Calculated properties

formula & symmetry & method & result \\
\hline
BeHg2Te3 & Imm2 & r2SCAN & clamped-ion dielectric permittivity ε(∞) 10.97; lowest optical phonon frequency at Γ 22 cm⁻¹; highest phonon frequency at Γ with the non-analytical term correction 441 cm⁻¹; mean infrared-active phonon frequency 65 cm⁻¹ \\
GeN4SiZn2 & P21 & r2SCAN & clamped-ion dielectric permittivity ε(∞) 5.11; lowest optical phonon frequency at Γ 138 cm⁻¹; highest phonon frequency at Γ with the non-analytical term correction 951 cm⁻¹; 1/ε∞ − 1/ε_0 0.09228 \\
Cr5O12 & Pbcn & HSE06, on the structure from r²SCAN+U & clamped-ion dielectric permittivity ε(∞) 4.71 \\
CaLa2O6Sn & R-3 & r²SCANh & clamped-ion dielectric permittivity ε(∞) 3.97; lowest optical phonon frequency at Γ 92 cm⁻¹; highest phonon frequency at Γ with the non-analytical term correction 663 cm⁻¹ \\
Dy2O7Pt2 pyrochlore & - & PBE0 & clamped-ion dielectric permittivity ε(∞) 5.63; lowest optical phonon frequency at Γ 75 cm⁻¹; highest phonon frequency at Γ with the non-analytical term correction 732 cm⁻¹ \\
Sr3Ge2Sb4 & P21/c & r2SCAN & clamped-ion dielectric permittivity ε(∞) 11.86 \\
Ca3O9Tl4 & Cm & r²SCAN0 & clamped-ion dielectric permittivity ε(∞) 4.46; lowest optical phonon frequency at Γ 29 cm⁻¹; highest phonon frequency at Γ with the non-analytical term correction 635 cm⁻¹ \\
Ba4Zr3TiO12 & P4/mmm & HSE06 & clamped-ion dielectric permittivity ε(∞) 4.49; lowest optical phonon frequency at Γ -335 cm⁻¹; highest phonon frequency at Γ with the non-analytical term correction 741 cm⁻¹ \\